Q: What does rev-vdW-DF2 give for PF3 on the Co/Si-terminated (110) surface of CoSi2 (remark: this method missed its lab check)?
A: The adsorption energy, with more negative values meaning stronger binding is -1.46 eV and the E_f [HF(g)/PH3(g)/H2(g) reference] is -2.86 eV.

Task: estimate the transition-state theory on r2SCAN+rVV10 result for MoCl5 adsorbed on a full inhibitor layer of bis(dimethylamino)dimethylsilane (bound by SiMe2(NMe2)2 → SiC6H17N2* + ½ H2; 1.9 per nm²) on clean (0001) surface of ruthenium (1.57 nm² of surface per supercell) (remark: not checked against measurements; the adsorbed precursor is ionized, so this holds only at about one per cell; with estimated vibrations).
Answer: activation energy for molecular desorption from the Arrhenius equation at 400 °C 2.20 eV, log10(ν_des / s⁻¹) for desorption of the intact molecule at 400 °C 16.8, log10(k_des/s⁻¹) for molecular desorption at 250 °C -4.4, log10(k_des/s⁻¹) for molecular desorption at 400 °C 0.4 and log10(k_des/s⁻¹) for molecular desorption at 550 °C 3.3

Q: What does detailed balance with unit sticking on RPBE//rev-vdW-DF2 give for AlBrCl2 adsorbed on Al-terminated Al3Ti(110) (remark: the same calculation in rev-vdW-DF2 missed its lab check on binding energies)?
A: The log10 of the rate constant for desorption in s⁻¹ at 200 °C is 4.7, the log10 of the rate constant for desorption in s⁻¹ at 300 °C is 6.8 and the log10 of the rate constant for desorption in s⁻¹ at 400 °C is 8.2.

Q: What does RPBE//r2SCAN+rVV10 give for the ligand transfer F* + SiCl2(CH3)2 → Cl* + SiFCl(CH3)2, which hands Cl to a top Y atom (originally bonded to 3 O and 3 F) on fluorinated (111) surface of cubic bixbyite Y2O3, 3.1 F atoms/nm² (periodic surface cell, 1.94 nm² in area) (remark: not checked against measurements)?
A: The binding energy of the reactant on the surface before reaction (negative if bound) is 0.04 eV, the E_rxn, isolated reactants to isolated products is -0.23 eV, the reaction energy before product desorption, relative to the separated reactants is -0.13 eV and the E_des of the gaseous product is -0.11 eV.

Task: estimate the PBE0-D3(BJ)//ωB97X-D3(BJ) result for the gas-phase dissociation TaEtCl3 → TaCl3 + C2H5 (remark: not checked against measurements; a ground state's spin is unsure).
Answer: 0 K bond dissociation energy 2.72 eV

Task: estimate the r2SCAN on HSE06 geometries result for the H–O complex (H_i–O_N) in sinoite (disilicon dinitride oxide) (charge +1, spin 1/2, about C1 symmetry, nucleus: Si with 1 O at 1.62 Å and 3 N at 1.72 to 1.73 Å, 2.85 Å from the atom with the most spin) (remark: this charge is never the stable one; the isotropic part lacks core polarization).
Answer: isotropic hyperfine constant a(²⁹Si) -1.39 MHz and ²⁹Si dipolar hyperfine coupling T (A∥ = a_iso + 2T) -0.56 MHz

Q: What does LC-ωPBE-D3(BJ)/SMD//B3LYP-D4 give for the Si-H cleavage reaction between the OH⁻ anion and SiGe in aqueous media (cluster model: Si(GeH3)(SiH3)(OH)-H) (microsolvated by 3 extra waters, 1 mol/L etchant, associative route) (remark: this method missed its lab check; the change with temperature is unreliable)?
A: The log10(k_Eyring/s⁻¹) per bond at 80 °C with 1 mol/L etchant is 4.6.

Q: What does r2SCAN meta-GGA give for a substrate-free layer, 3.04 nm thick, parallel to the (110) plane of NiAl (nickel monoaluminide) [Pm-3m] (15 atomic planes, ordered array of 8.6 H adatoms per nm² on the upper surface, at 300 K, current flow in the [001] direction, resolved by projecting onto atom-centered spheres)?
A: The fraction of the ballistic conductance carried by surface states (more than 75% of their weight within 5 Å of the surface) is 3 %.

Q: What does r2SCAN+rVV10 give for (1-ethyl-1,4-cyclohexadiene)(ethylbenzene)ruthenium adsorbed on a full inhibitor layer of butanal (bound by butanal → C4H7O* + ½ H2; 5.6 per nm²) on clean TiN(100) surface (1.78 nm² of surface per supercell) (remark: its electronic state is in doubt)?
A: The shortest intermolecular H···H contact (molecule to inhibitor) is 2.24 angstrom, the height of the precursor Ru atom above the topmost heavy atom of the undisturbed layer is 2.5 angstrom and the Bader net charge of the adsorbate is 0.00 e.

Q: What does rev-vdW-DF2 give for the band of the antisymmetric B-H stretch of BH2 bonded to two Ge (one mode per cell) at the reacting site after the step B2H6(g) → BH3* + BH3(g) (at the two atoms of one dimer (bare Ge and bare Ge)) on otherwise H-covered Si(001)-2×1, with its top layer of Ge (computational cell 2.4 nm² in area) (remark: not checked against measurements; the product may have lower forms)?
A: The integrated IR absorption intensity per cell, polarised along the surface normal is 0.0 km/mol.

Q: What does rev-vdW-DF2 give for the reaction Mo((CH3)3CN)2(N(CH3)2)2* → Mo((CH3)3CN)2(CH3NCH2)(N(CH3)2)* + H* on Mo(110) precovered with 9.1 O per nm² (slab area 1.75 × 10⁻¹⁴ cm² per cell) (remark: this method missed its lab check on clean surfaces' barriers; the barrier may be too high, as the path starts above the reactants' lowest state; the layer rearranges into a higher form than its reference, and a lower one may exist)?
A: The transition-state energy relative to the gas-phase reactant is -2.39 eV and the transition-state energy relative to that on the clean surface, both referenced to the gas phase is 1.87 eV.

Q: What does ωB97M-V//r2SCAN+rVV10 give for the etch step (*O)3Si(CH3) + O(g) → (*O)3Si(CH2•) + OH(g) (O• taking H) on OH-terminated α-cristobalite SiO2(101) (4.9 single silanols/nm²) (periodic surface cell, 1.63 nm² in area) (remark: not checked against measurements)?
A: The binding energy of the reactant on the surface before reaction (negative if bound) is -0.15 eV, the E_rxn, isolated reactants to isolated products is 0.09 eV, the reaction energy before product desorption, relative to the separated reactants is -0.33 eV and the E_des of the gaseous product is 0.42 eV.

Q: What does HSE06 hybrid DFT give for a substitutional Ru impurity at the Hf site (Ru_Hf) in m-hafnium oxide (charge 0, spin 1, about C1 symmetry, nucleus: Ru with 6 O at 1.92 to 2.19 Å, part of the defect and with the most spin) (remark: transition-metal guests' couplings missed their lab check; the orbital term is left out, and may be large)?
A: The isotropic hyperfine coupling constant a_iso for ruthenium-101 is 73.3 MHz and the ¹⁰¹Ru anisotropic hyperfine constant b (A∥ = a + 2b) is 19.8 MHz.

Q: What does DFT-LDA give for rutile-type TiO2 with 2 substitutional Nd on the Ti sublattice and 1 vacancy on the O sublattice per 8-formula-unit cell (configuration: lowest energy found, geometry: stress-free, space group: P1, axes: ideal rutile with a ≤ b, single domain, 0 K, fixed strain) (remark: the same calculation in r2SCAN+rVV10 missed its lab check; the rutile cell is partly reconstructed; undoped rutile TiO2 comes out much too soft)?
A: The mean static dielectric constant ε0 is 24.1, the static relative permittivity along the a axis is 20.4, the εb(0) is 21.3 and the static permittivity εc is 30.6.

Q: What does r2SCAN+rVV10//rev-vdW-DF2 give for Mo(OH)Cl adsorbed on Mo/N-terminated β-Mo2N(001) (remark: the same calculation in rev-vdW-DF2 missed its lab check)?
A: The formation energy w.r.t. Mo(s) + HCl(g) + H2O(g) + H2(g) is -2.29 eV.

Task: estimate the HSE06 hybrid DFT result for a substitutional Ag impurity at the Al site (Ag_Al) in AlN (aluminum nitride).
Answer: nearest-neighbour Ag–N distance, charge state -2 2.22 angstrom and Ag off-site displacement, q = -2 0.11 angstrom

Q: What does r2SCAN meta-GGA give for low-density amorphous InGaZnO4 (4.75 g/cm³) containing one interstitial O2 molecule (charge 0, as a triplet O2 molecule, with O bonded to no metal, and O bonded to Zn at 2.49 Å) (remark: a learned potential made the glass)?
A: The O–O bond length is 1.208 angstrom, the largest harmonic vibrational wavenumber with only the defect atoms free to move is 1582 cm-1 and the mean Bader charge on those oxygen atoms is -0.01 e.

Q: What does optB88-vdW//rev-vdW-DF2 give for the bond scission of adsorbed SiClCH3 that gives SiCH3* and Cl* on iridium (111) (remark: not checked against measurements)?
A: The reaction energy E_rxn, non-interacting separate adsorbates is -0.16 eV.

Task: estimate the CCSD(T)//ωB97X-D3(BJ) result for gaseous SnOBr (name: bromooxotin) (remark: not checked against measurements).
Answer: IE_v 10.04 eV, adiabatic ionization potential with rearrangement of the cation 8.20 eV, vertical electron affinity (VEA) 3.08 eV, adiabatic electron affinity 3.47 eV and anion VDE 3.74 eV

Task: estimate the ωB97X-D3(BJ) result for the reactant complex of the gas-phase reaction Ru(cyclo[CHCHCHCHN])(EtCp) + Si(OH)(OSiH3)3 → Ru(EtCp)(OH) + Si(OSiH3)3(cyclo[NCHCHCHCH]) (singlet; second reactant: a molecular model of a lone silanol; surface modeled: silica).
Answer: Si–N separation for the bond created by the reaction 3.63 angstrom and MBO(Si–N) for the bond formed during the reaction 0.00

Task: estimate the HSE06 hybrid DFT result for the molecular O2 interstitial defect in a-Ga2O3 (mean over sites next to voids) (remark: a learned potential made the glass; not checked against measurements, and a related check on crystals missed).
Answer: transition level ε(0/2-) measured down from the CBM 1.02 eV, transition level ε(0/-) measured down from the CBM 0.89 eV and transition level ε(-/2-) measured down from the CBM 1.15 eV

Q: What does transition-state theory on ωB97M-V//PBE0-D3(BJ) give for the gas-phase reaction Ni(EtCp)2 + H2O → Ni(EtCp)(OH) + EtCpH (remark: not checked against measurements; the saddle lies below the separated products; the barrier from the reactants' complex may be much higher)?
A: The log10 of the pseudo-first-order rate constant in s⁻¹ at 100 Pa of co-reactant and 200 °C is -8.5, the log10 of the pseudo-first-order rate constant in s⁻¹ at 100 Pa of co-reactant and 300 °C is -6.7 and the log10 of the pseudo-first-order rate constant in s⁻¹ at 100 Pa of co-reactant and 400 °C is -5.4.

Task: estimate the PBE0-D3(BJ)//ωB97X-D3(BJ) result for the gas-phase ion-pair formation e⁻ + BCl3(SMe2) → BCl3⁻ + Me2S⁺ + e⁻ (remark: not checked against measurements).
Answer: thermodynamic threshold (T = 0 K) 8.60 eV

Q: What does B2GP-PLYP-D3(BJ)//ωB97X-D3(BJ) give for the gas-phase dissociative electron attachment e⁻ + AlCpCl → AlCl⁻ + Cp (remark: not checked against measurements)?
A: The thermodynamic threshold (T = 0 K) is 1.50 eV.

Q: What does DD-PBE0 on r2SCAN geometries give for an extra Pb atom in organosilicate glass (SiCOH) with two methyl groups to three Si (charge +1, Fermi level at mid-gap, mean over cells' lowest sites) (remark: not checked against measurements; the glass is a bond-switching model)?
A: The solution energy relative to an isolated Pb atom is -1.04 eV.

Q: What does r2SCAN+rVV10 give for Er-doped wurtzite GaN with Er on 8.33% of cation sites (fully relaxed, single Ga44Er4N48 SQS, single domain) (remark: this method missed its lab check)?
A: The piezoelectric charge constant d33 is 4.6 pm/V, the piezoelectric charge constant d31 is -2.2 pm/V, the piezoelectric charge constant d15 is -3.5 pm/V and the d33,f with in-plane substrate clamping, along c is 3.21 pm/V.

Q: What does ωB97X-D3(BJ) give for gaseous La(OH)⁺ (doublet, cation of: hydroxolanthanum)?
A: The net Hirshfeld charge on the La atom is 1.23 e, the net Hirshfeld charge of the hydroxide ligand is -0.23 e, the Hirshfeld spin population ρ_spin(La) is 1.00 and the Hirshfeld ρs(OH ligand) is 0.00.

Q: What does PBE0-D3(BJ)//ωB97X-D3(BJ) give for the pre-reaction complex of the gas-phase protolysis SiH3N(CH3)2 + HCl → SiH2ClN(CH3)2 + H2 (spin singlet) (remark: not checked against measurements)?
A: The ΔH_298 with respect to the isolated reactants is -38.5 kJ/mol.

Q: What does r2SCAN meta-GGA give for Cl substituting for Ru at the coincidence interface of RuAl(110) with Ta-terminated WC-type TaN(0001) (substituting on the most open Ru site, one solute atom per 1.51 nm², matched at 6:10 surface cells, rotated by 24.7°, TaN strained by 1.6% and -0.5%) (remark: not checked against measurements; an idealized interface, with no sites tried inside the TaN)?
A: The segregation energy from substitutional solution in the RuAl bulk (negative when the solute is bound) is -0.52 eV.

Q: What does r2SCAN+rVV10//rev-vdW-DF2 give for the CuAl(001) surface [C2/m] (outer planes as cut: Al/Al/Al/Cu at depths of 0.0/0.2/0.4/1.7 Å, axes: 12.1 × 4.1 × 6.9 Å) (remark: not checked against measurements)?
A: The surface energy per unit area (at mid-range chemical potentials) is 1.76 J/m^2.

Q: What does r2SCAN meta-GGA give for a substitutional Ga impurity at the Mg site (Ga_Mg) in MgO (magnesium oxide)?
A: The gallium Bader net charge at a total defect charge of +1 is 1.94 e.

Task: estimate the r2SCAN-D4//ωB97X-D3(BJ) result for the Ru(CO)2(PF3)⁺ + CO + 2e⁻ channel in electron ionization of gas-phase Ru(CO)3(PF3) (remark: not checked against measurements).
Answer: thermodynamic threshold (T = 0 K) 9.44 eV